First-principles data

At the DFT-PBEsol level, CdZn4Se5 (R3m) (-2.25% biaxial strain in the (0001) plane, other dimensions held) shows a minimum optical phonon frequency ω_min at the Γ point (imaginary modes negative) of 27.59 cm^-1.
According to r2SCAN-L, WNbC2 (Pmm2) has an electronic density of states near the Fermi level (within about 0.2 eV) of 0.646 states/eV per atom and a ⟨v_F⟩ of 3.514 10⁵ m/s.
At the HISS level, B₂AsN (P4̄m2, no. 115) (+0.5% (001) biaxial strain) shows a computed bandgap of 1.23 eV.
At the DFT (r2SCAN) level, KRb₃I₄Br₂Cl₂ (P1, no. 1) shows an effective mass of electrons of 0.93 m_0.
According to DFT (LDA), Pb₅HgSe₆ (C2/m, no. 12) has an atomic volume of 26.3 Å^3/atom.
At the DFT-PBEsol level, LaCuSnS3 (P21/m) shows a cell parameter a of 4.035 Å, a b lattice parameter of 10.78 Å, a c lattice constant of 6.597 Å, a ρ_calc of 5.071 g cm⁻³, an average distance from each atom to its closest neighbor of 2.466 Å and an angle β between the conventional lattice vectors a and c of 107.7 °.
According to r2SCAN+D3(BJ)-ATM, Ga₄B₃Sb₇ (R3m, no. 160) has an electronic density of states near the Fermi level (within about 0.4 eV) of 0.051 states/eV per atom.
According to MEAM (force field), MnFe (P4/mmm) has an enthalpy of mixing ΔH_mix with respect to pure Fm3̄m iron and Fm3̄m manganese of -19.16 meV atom⁻¹.
According to DFT (r2SCAN), HgO (I4/m) has a ρ_calc of 9.095 g cm⁻³, an average distance from each atom to its closest neighbor of 2.036 Å, a cell parameter a of 9.140 Å, a c lattice constant of 3.787 Å and a ⟨d_NN⟩ (Hg site, 4-fold coordination) of 2.304 Å. Experiment gives HgO (Pnma) a density of 11.14 g/cm³ (298 K).
According to DFT (r2SCAN), Al₃GaO₄ (P1, no. 1) (uniaxially strained by +2.4% along [001]) (remark: without LO-TO splitting) has a highest optical phonon frequency at Γ of 736 cm^-1.
At the PET-MAD-S 1.6 (machine-learned potential) level, Al2NP (Pmn21) (-1% biaxial strain in the (001) plane) shows a lattice thermal conductivity at 300 K, averaged over x, y and z of 39.73 W/m-K and an isotropic average of the lattice thermal conductivity tensor at 300 K in the absence of isotopic disorder of 39.74 W/m-K.
According to DFT (r2SCAN), CsNaMg₂Bi₂ (P4mm, no. 99) has a lattice thermal conductivity at 300 K, averaged over x, y and z of 1.699 W/m-K, an in-plane (⊥ c) lattice thermal conductivity at 300 K of 2.338 W/m-K, a c-axis component of the lattice thermal conductivity tensor at 300 K of 0.420 W/m-K and an isotropic average of the lattice thermal conductivity tensor at 300 K in the absence of isotopic disorder of 1.709 W/m-K.
According to DFT-PBEsol, ErMn2Si2 (I4/mmm) has an atomic volume of 15.0 Å^3/atom.
According to DFT-PBEsol, Ca₄AuCu (I422, no. 97) (+1% (001) biaxial strain) has an electronic density of states near the Fermi level (within about 0.2 eV) of 0.735 states/eV per atom, an elastic strain energy of 1.245 meV atom⁻¹ and a mean in-plane normal stress in the tension-positive convention of 0.660 GPa.
According to PET-OMat-S (machine-learned potential), Al₈N₅P₃ (P3m1, no. 156) has an incompressibility of 123 GPa.
According to SG4, Sc5Al3N8 (P4mm) has a formation energy from the elements of -1.61 eV per atom.
According to DFT (r2SCAN), AlTiZnGa (Pmmm, no. 47) has a formation energy from the elements of -0.43 eV per atom.
According to LAK, Al₆P₅As (Pmm2, no. 25) (fixed Ga₆P₅As cell) has a computed bandgap of 2.08 eV.
According to hybrid DFT (HSE06), LiCuInAlTe₄ (I4̄, no. 82) has a formation energy from the elements of -0.63 eV per atom.
According to WC, CaPtAs (P6̄m2, no. 187) (remark: doubtful) has a ⟨v_F⟩ of 6.054 10⁵ m/s.
At the DFT (LDA) level, AlGaSnI₆ (R3, no. 146) (uniaxially strained by +1% along [11̄00]) shows an atomic volume of 36.0 Å^3/atom.
At the PET-OMat-S (machine-learned potential) level, LaCoAl₅ (P4/mmm, no. 123) shows an atomic volume of 18.7 Å^3/atom.
At the SOGGA level, KLiB₂O₄ (I4̄, no. 82) shows an atomic volume of 9.0 Å^3/atom.
At the rev-vdW-DF2 level, Ta₂V₃ (Fmmm, no. 69) (at a pressure of 12 GPa) shows a computed bandgap of 0.00 eV.
At the DFT (r2SCAN) level, Cd6Te5S (I222) shows an isotropic shear modulus μ (Hill approximation) of 18.69 GPa, a polycrystalline Young's modulus (Hill) of 49.65 GPa, a maximum zone-centre phonon frequency ω_max of the modelled cell of 251.0 cm^-1, a mixing energy relative to CdTe and CdS in the P3121 structure of 17.19 meV atom⁻¹, a ν (Hill average) of 0.329 and a longitudinal wave speed c_L in a polycrystal of 3.427 km s⁻¹.
According to DFT (r2SCAN), Na2CaO2 (P-3m1) has an effective mass of electrons of 0.41 m_0.
According to vdW-DF2, BaRaCaSeO₆ (F4̄3m, no. 216) has a computed bandgap of 1.24 eV.
According to hybrid DFT (HSE06), CuAgCoBr4 (I-4) (+3% uniaxial strain along [110]) has a c lattice constant of 10.83 Å, a ρ_calc of 4.379 g cm⁻³, an average distance from each atom to its closest neighbor of 2.481 Å, a shortest Ag nearest-neighbour distance of 2.732 Å and a maximum first-shell bond length around silver of 2.736 Å.
According to DFT-PBEsol, TaTiAu8 (Cmmm) has an electronic density of states near the Fermi level (within about 0.2 eV) of 0.528 states/eV per atom, an isotropic shear modulus μ (Hill approximation) of 41.56 GPa, a polycrystalline Young's modulus (Hill) of 115.6 GPa, a ν (Hill average) of 0.391, a longitudinal wave speed c_L in a polycrystal of 3.613 km s⁻¹ and a polycrystalline transverse sound velocity of 1.530 km s⁻¹.
According to DFT (r2SCAN), K₅ClI₄ (Immm, no. 71) has a minimum optical phonon frequency ω_min at the Γ point (imaginary modes negative) of 14.59 cm^-1, an orientationally averaged electronic relative permittivity ε_r,∞ of 2.648 and a polarization-averaged long-wavelength refractive index of 1.627.
At the PET-OMAD-S (machine-learned potential) level, Sc₄InN₅ (Immm, no. 71) (remark: without LO-TO splitting) shows a highest optical phonon frequency at Γ of 625 cm^-1.
According to DFT-PBEsol, Rh₂ZnIn (P4/mmm, no. 123) (fixed Rh₂ZnAl cell) has a computed bandgap of 0.00 eV.